Calculated properties

lone Cd atom on a substrate-free pristine 1T-HfS2 single layer was studied in r2SCAN+rVV10 (remark: this method missed its lab check; may not be converged), where its energy relative to the free atom (at the transition state for passing through) equals 4.66 eV and its energy relative to bulk Cd (at the transition state for passing through) equals 5.99 eV.
polar orthorhombic (Pca21) HfO2 with Mg on 6.25% of the cation sites and compensating vacancies on 3.12% of the O sites ((111) film at -2% biaxial strain, one quasi-random Hf30Mg2O62 cell, single domain, axis 1 the long one and 3 along the polarization as counted from fluorite) was studied in r2SCAN+rVV10 (remark: not checked against measurements), where its piezoelectric constant e33 equals -1.23 C/m², its piezoelectric constant e31 equals -0.67 C/m², its piezoelectric constant e32 equals -1.19 C/m², its piezoelectric constant e15 equals -0.01 C/m² and its piezoelectric constant e24 equals 0.67 C/m².
The ligand transfer F* + AlH(CH3)2 → H* + AlF(CH3)2, which hands H to a top Al atom (originally bonded to 5 F) on 5-coordinate surface site on α-AlF3(01-12) (1.92 nm² cell) was studied in rev-vdW-DF2//r2SCAN+rVV10 (remark: not checked against measurements), where its adsorption energy before reaction (negative if bound) equals -2.27 eV, its reaction energy (from the separated reactants to the separated products) equals 0.25 eV, its reaction energy (from the separated reactants to the adsorbed products, before desorption) equals -1.92 eV and its desorption energy of the gaseous product equals 2.17 eV.
Within r2SCAN on PBEsol geometries, randomly distributed substitutional Si on Al sites in cubic IrAl (space group Pm-3m) (6.1 per 100 lattice sites, or 12% of the Al sites) (remark: a cell changed shape, which a film might not allow) is found to have a density of states at the Fermi level of 0.28 states/(eV atom).
A Ta atom (in Cl4Ta; bonded to 4 Cl, and to N of the surface) of the adsorbed product of the step N-H* + TaCl5 → N-TaCl4* + HCl on β-Si3N4(0001) with 6.0 NH2 and 6.0 NH per nm² (coverage 0.67 per nm²) was studied in PBEsol ΔSCF on r2SCAN+rVV10 geometries (remark: not checked against measurements; the product may have lower forms; less sure for a transition metal in a compound), where its core-level Ta 4f7/2 binding-energy shift (relative to Ta bonded to 5 Cl in gaseous TaCl5) equals -4.38 eV.
Within r2SCAN + harmonic transition-state theory, carbon diffusing interstitially in cubic Au (space group Fm-3m) (under 1 bar each of CH4 and H2, as if the solution stayed dilute and no compound formed) (remark: this method missed its lab check on diffusivities) is found to have a log10 of the permeability in atoms/(m s) (100 °C) of -50.2, a log10 of the permeability in atoms/(m s) (400 °C) of -15.3 and a log10 of the permeability in atoms/(m s) (800 °C) of 1.1.
gaseous BCl(OMe) (name: chloro(methoxo)boron) was studied in G0W0@ωB97X-D3(BJ)//ωB97X-D3(BJ) (remark: not checked against measurements), where its binding energy of occupied level 7 (counted from the highest, with levels of like energy grouped) equals 13.7 eV, its binding energy of occupied level 8 (counted from the highest, with levels of like energy grouped) equals 14.9 eV, its binding energy of occupied level 9 (counted from the highest, with levels of like energy grouped) equals 15.4 eV, its binding energy of occupied level 10 (counted from the highest, with levels of like energy grouped) equals 16.6 eV, its binding energy of occupied level 11 (counted from the highest, with levels of like energy grouped) equals 16.7 eV and its binding energy of occupied level 12 (counted from the highest, with levels of like energy grouped) equals 18.4 eV.
InAs (F-43m) with Hg on 1.56% of the In sites (2.8×10²⁰ cm⁻³) (periodic array of neutral dopants, at the undoped r2SCAN+rVV10 lattice, no spin-orbit coupling) was studied in TASK on r2SCAN geometries (remark: not checked against measurements), where its Fermi level below the valence band edge (undoped host with as many holes in jellium) equals 0.119 eV.